ZnSnO<sub>3</sub> glass, reaction Sn-O + H2 → Sn-H + H-O of one molecule with one Sn-O bond, at one 1.96 Å bond picked for a low transition state, with the attacked Sn bonded to 5 O, and the leaving O to 2 Zn and 1 Sn at angles of 104° and 124° to the bond, before the molecule comes
functional: r2SCAN+rVV10
remark: a learned potential made the glass
net Bader charge of the tin atom under attack: 2.47 e
AIM charge on the departing oxygen atom: -1.24 e

SnO<sub>2</sub> glass, reaction Sn-O + HBr → Sn-Br + H-O of one molecule with one Sn-O bond, pristine site before the molecule arrives: 1.98 Å Sn–O bond selected for low product energy, Sn coordinated by 6 O, leaving O by 2 Sn, angle to the bond 125°
functional: r2SCAN+rVV10
remark: a learned potential made the glass
net Bader charge of the tin atom under attack: 2.57 e
AIM charge on the departing oxygen atom: -1.23 e